Calculated properties

Compound & Symmetry & Functional & Cell volume per atom [Å³/atom] \\
\hline
MgAgInAl & Cm & PBEsol & 20.7 \\